Q: What does optB88-vdW//rev-vdW-DF2 give for the reaction AlH(Me-amd)* → Al(Me-amd)* + H* on Al-terminated NiAl(100) (Me-amd: N,N'-dimethylacetamidinate) (remark: the same calculation in rev-vdW-DF2 missed its lab check)?
A: The activation energy from the adsorbed reactant is 0.85 eV.

Q: What does r2SCAN+rVV10//rev-vdW-DF2 give for the surface reaction SiI2N(C(CH3)(NCH(CH3)2))(CH(CH3)2)(ads) → iPr-amd(ads) + SiI2(ads) on the Co/Si termination of CoSi2(110) (iPr-amd: N,N'-diisopropylacetamidinate) (remark: the same calculation in rev-vdW-DF2 missed its lab check; further bonds break past the saddle)?
A: The activation energy from the adsorbed reactant is 0.66 eV.

Q: What does RPBE//rev-vdW-DF2 give for the elementary step *CH3F → *CH3 + *F on the Si/Ti-terminated (131) facet of TiSi2 (C54 structure, a < b < c) (remark: a structure isn't fully relaxed)?
A: The activation energy from the adsorbed reactant is 0.45 eV and the energy of the activated complex relative to the reactant in the gas phase is 0.10 eV.

Task: estimate the rev-vdW-DF2 result for SiHCl3* → SiCl3* + H* on tetragonal WSi2(112), Si-terminated, 4.0 N(CH3)2 nm⁻² precoverage (in-plane cell area 1.24 nm²) (remark: this method missed its lab check on clean surfaces' barriers; the barrier may be too low, as DFT didn't follow the whole path).
Answer: activation energy from the adsorbed reactant 0.88 eV and energy of the activated complex relative to the reactant in the gas phase 0.51 eV

Q: What does r2SCAN+rVV10//rev-vdW-DF2 give for the cleavage of SiHCl3* into SiHCl2* and Cl* on the (111) face of Ni/Si-terminated NiSi predosed with 1.3 iPr-amd per square nanometre (1.54 nm² cell, iPr-amd: N,N'-diisopropylacetamidinate) (remark: the same calculation in rev-vdW-DF2 missed its lab check on clean surfaces' barriers; a lower path, on which other bonds change too, may exist)?
A: The activation energy from the adsorbed reactant is 1.36 eV, the ETS − E(separately adsorbed products) is 2.87 eV and the energy of the activated complex relative to the reactant in the gas phase is 0.85 eV.

Q: What does rev-vdW-DF2 give for MoO2Br2* dissociation to MoO2Br* + Br* on Al/Mo(321) with 5.4 Al atoms/nm² (in-plane cell area 1.11 nm²) (remark: this method missed its lab check on clean surfaces' barriers; it may split as it lands)?
A: The activation energy from the adsorbed reactant is 0.43 eV.

Q: What does optB88-vdW//rev-vdW-DF2 give for the Zr(CH3)F3* → ZrF3* + CH3* step on Al-terminated D0₂₃ ZrAl3(110) (remark: the same calculation in rev-vdW-DF2 missed its lab check)?
A: The activation energy from the adsorbed reactant is 0.99 eV.

Task: estimate the r2SCAN+rVV10//rev-vdW-DF2 result for the decomposition of MoOI3* into MoOI2* and I* over the Mo/Si-terminated (110) facet of MoSi2 in its tetragonal phase (remark: the same calculation in rev-vdW-DF2 missed its lab check).
Answer: activation energy from the adsorbed reactant 0.17 eV

Task: estimate the rev-vdW-DF2 result for the reaction Ru(C2H5)Cp(CO)2* → Ru(C2H5)Cp(CO)* + CO* on Ru(0001) precovered with 10.1 O per nm² (in-plane cell area 1.59 nm²) (remark: this method missed its lab check on clean surfaces' barriers).
Answer: activation energy from the adsorbed reactant 0.09 eV and change in apparent activation energy relative to the clean surface, both measured from the gas phase 1.54 eV

Q: What does optB88-vdW//rev-vdW-DF2 give for the reaction Ru(acac)2(CO)2* → Ru(acac)2(CO)* + CO* on Al-terminated RuAl(100) precovered with 4.3 C2H5 per nm² (1.61 nm² cell, acac: acetylacetonate) (remark: the same calculation in rev-vdW-DF2 missed its lab check on clean surfaces' barriers)?
A: The activation energy from the adsorbed reactant is 2.19 eV and the energy of the activated complex relative to the reactant in the gas phase is 0.22 eV.

Task: estimate the rev-vdW-DF2 result for the reaction CF4* → CF3* + F* on Co(0001) (remark: this method missed its lab check).
Answer: activation energy from the adsorbed reactant 1.52 eV and energy of the activated complex relative to the reactant in the gas phase 1.37 eV

Task: estimate the rev-vdW-DF2 result for the reaction ZrCpCl* → Zr(Cp)* + Cl* on Si-terminated ZrSi2(021) (axes c < a < b) (remark: this method missed its lab check).
Answer: activation energy from the adsorbed reactant 0.68 eV